Calculated properties

When Lu2NiIr (Fm-3m, No. 225) is calculated with r2SCAN, the formation energy is -0.76 eV per atom.

We ran r2SCAN on Lu3Y2Pt2In (I4cm, No. 108) and found that its formation energy is -0.91 eV per atom.

When CaPb2TeO6 (P2_1/c, No. 14) is calculated with r2SCAN, the formation energy is -1.72 eV per atom.

We ran r2SCAN on LiZnAlF6 (P312, No. 149) and found that its formation energy is -3.31 eV per atom.

When PrGaO3 (R-3c) is calculated with r2SCAN, the formation energy is -2.90 eV per atom.

We ran r2SCAN+rVV10 on Pd2Ag7 (P-31m, No. 162) and found that its formation energy is -0.05 eV per atom.

We ran r2SCAN+rVV10 on ThHgSn4 (P4/mmm, No. 123) and found that its formation energy is -0.24 eV per atom.

We ran r2SCAN on Tl2PdF4 (P4/mmm) and found that its formation energy is -1.72 eV per atom.